| Formula | Symmetry | Theory | Result |
|---|---|---|---|
| intermetallic Li$_{2}$SrBi$_{2}$ | P4/nmm, No. 129 | r²SCAN+rVV10 | ω$_{p}$,a 5.84 eV; b-axis plasma frequency 5.84 eV; ω$_{p}$ (E ∥ c) 0.80 eV; maximum plasma frequency over all directions 5.84 eV |
| C15 RbBi$_{2}$ | - | r²SCAN+rVV10 | ω$_{p}$,a 6.54 eV; b-axis plasma frequency 6.54 eV; ω$_{p}$ (E ∥ c) 6.54 eV; maximum plasma frequency over all directions 6.54 eV |
| gallium selenide (Ga$_{3}$Se$_{4}$) | P-43m, No. 215 | r²SCAN+rVV10 | ω$_{p}$,a 3.58 eV; b-axis plasma frequency 3.58 eV; ω$_{p}$ (E ∥ c) 3.58 eV; maximum plasma frequency over all directions 3.58 eV |
| Pd5Te | C2/m | r²SCAN+rVV10 | ω$_{p}$,a 4.20 eV; b-axis plasma frequency 3.94 eV; ω$_{p}$ (E ∥ c) 4.44 eV; maximum plasma frequency over all directions 4.44 eV |
| intermetallic NbW$_{3}$ | Fm-3m, No. 225 | r²SCAN+rVV10 | ω$_{p}$,a 7.08 eV; b-axis plasma frequency 7.08 eV; ω$_{p}$ (E ∥ c) 7.08 eV; maximum plasma frequency over all directions 7.08 eV |
| sodium nickel sulfide (NaNi$_{3}$S$_{3}$) | P6$_{3}$/m, No. 176 | r²SCAN+rVV10 | ω$_{p}$,a 0.66 eV; b-axis plasma frequency 0.66 eV; ω$_{p}$ (E ∥ c) 4.39 eV; maximum plasma frequency over all directions 4.39 eV |
| bismuth indium telluride (BiIn$_{2}$Te$_{3}$) | P-3m1, No. 164 | r²SCAN+rVV10 | ω$_{p}$,a 4.13 eV; b-axis plasma frequency 4.13 eV; ω$_{p}$ (E ∥ c) 4.24 eV; maximum plasma frequency over all directions 4.24 eV |
| intermetallic Ba$_{4}$GaSn$_{3}$ | Pmm2, No. 25 | r²SCAN+rVV10 | ω$_{p}$,a 2.18 eV; b-axis plasma frequency 2.11 eV; ω$_{p}$ (E ∥ c) 0.40 eV; maximum plasma frequency over all directions 2.18 eV |
| MgNi2Sn | Fm-3m | r²SCAN+rVV10 | ω$_{p}$,a 6.58 eV; b-axis plasma frequency 6.58 eV; ω$_{p}$ (E ∥ c) 6.58 eV; maximum plasma frequency over all directions 6.58 eV |
| Y5As4Te | Immm | r²SCAN+rVV10 | ω$_{p}$,a 3.30 eV; b-axis plasma frequency 3.59 eV; ω$_{p}$ (E ∥ c) 2.71 eV; maximum plasma frequency over all directions 3.59 eV |
| Sb3Te2 | P-3m1 | r2SCAN | ω$_{p}$,a 0.66 eV; b-axis plasma frequency 0.66 eV; ω$_{p}$ (E ∥ c) 0.40 eV |
| Sn5SbTe4 | R-3m | r²SCAN+rVV10 | ω$_{p}$,a 3.62 eV; b-axis plasma frequency 3.62 eV; ω$_{p}$ (E ∥ c) 3.77 eV; maximum plasma frequency over all directions 3.77 eV |
| potassium tantalum selenide (KTaSe$_{3}$) | P6$_{3}$mc, No. 186 | r²SCAN+rVV10 | ω$_{p}$,a 0.89 eV; b-axis plasma frequency 0.89 eV; ω$_{p}$ (E ∥ c) 0.72 eV; maximum plasma frequency over all directions 0.89 eV |
| zirconium niobium hydride (ZrNb$_{2}$H$_{6}$) | Immm, No. 71 | r²SCAN+rVV10 | ω$_{p}$,a 4.19 eV; b-axis plasma frequency 4.27 eV; ω$_{p}$ (E ∥ c) 3.83 eV; maximum plasma frequency over all directions 4.27 eV |
| calcium platinum germanide (CaPt$_{3}$Ge) | P4/nmm, No. 129 | r²SCAN+rVV10 | ω$_{p}$,a 2.61 eV; b-axis plasma frequency 2.61 eV; ω$_{p}$ (E ∥ c) 3.93 eV; maximum plasma frequency over all directions 3.93 eV |
| SnSbSe3 | R3m | r²SCAN+rVV10 | ω$_{p}$,a 3.09 eV; b-axis plasma frequency 3.09 eV; ω$_{p}$ (E ∥ c) 2.97 eV; maximum plasma frequency over all directions 3.09 eV |